Calculated properties

orthorhombic Pd-Ga compound Pd2Ga [Pnma] / DFT (r2SCAN) / density 10.71 g/cm³ / energy above competing phases -35 meV/atom / cohesive energy 4.32 eV/atom / states at Fermi level 0.40 per eV per atom